Computed values

Calculations on As substituting for In (site 1 of 2) in In3Te4 (space group R-3m) (1 in 12) with r²SCAN+rVV10 yield an a-axis lattice constant of 4.268 Å, a c of 40.82 Å, an average nearest-neighbor distance at the 6-coordinate dopant site of 2.950 Å and a per-atom volume change ΔV/V0 of -0.776 %.
With DFT (r2SCAN), we obtain for Mn substituting for Mo (Mn_Mo) in cubic V2MoCr (space group Fm-3m) (1 out of 8) an a-axis lattice constant of 5.939 Å, an average nearest-neighbor distance at the 8-coordinate dopant site of 2.519 Å and a per-atom volume change ΔV/V0 of -1.222 %.
With hybrid DFT (HSE06), we obtain for Pt substituting for Sc (PtSc) in wolframite-type ScTaO4 (space group P2/c) (dopant: Pt, 12.5%) an a-axis lattice constant of 4.793 Å, a b lattice parameter of 5.705 Å, a c of 5.105 Å, an average nearest-neighbor distance at the 6-coordinate dopant site of 2.108 Å and a per-atom volume change ΔV/V0 of 0.101 %.
Calculations on monoclinic Ga4Se3S (space group C2/m) with r²SCAN+D3(BJ) yield an a-axis lattice constant of 32.60 Å, a b lattice parameter of 3.711 Å, a c of 6.422 Å, a calculated density of 4.771 g cm⁻³, a ⟨dNN⟩ of 2.405 Å and a cell angle beta (conventional cell) of 101.1 deg.
With DFT (r2SCAN), we obtain for Cu3P2O8 (space group R3) (remark: not the ground state) an a-axis lattice constant of 7.554 Å and a c of 9.342 Å.
With DFT (r2SCAN), we obtain for tetragonal AgZn4 (space group I4/mmm) an a-axis lattice constant of 2.761 Å and a c of 19.40 Å.
Calculations on Mn substituting for Fe (MnFe) in calcite-type FeBO3 (space group R-3c) (1 out of 8) with DFT (r2SCAN) yield an a-axis lattice constant of 4.619 Å, a c of 14.44 Å, an average nearest-neighbor distance at the 6-coordinate dopant site of 1.992 Å and a per-atom volume change ΔV/V0 of -0.271 %.
With DFT (r2SCAN), we obtain for Cd substituting for In (CdIn) in tetragonal Rh2InSi (space group P4/mmm) (1 out of 8) an a-axis lattice constant of 2.894 Å, a c of 6.987 Å, an average nearest-neighbor distance at the 12-coordinate dopant site of 2.910 Å and a per-atom volume change ΔV/V0 of -0.199 %.